First-principles data

r²SCAN gives Al6Ge5 in R-3c, no. 167 a volume of 20.1 Å³ per atom.